Computed values

r²SCAN gives Cl on O's site in amorphous InGaZnO4 of low density (5.24 g/cm³) (charge -1, as a chloride ion, with two electrons trapped near it, with Cl bonded to Zn at 2.34 Å, In at 2.70 Å) (remark: a learned potential made the glass; the ion has left its site, so it's more like an interstitial near a neutral vacancy; a lower form of another sort isn't counted) a wavenumber of the highest harmonic normal mode of the defect in a frozen host of 246 cm^-1 and a net atomic charge of that Cl from Bader analysis of -0.71 e.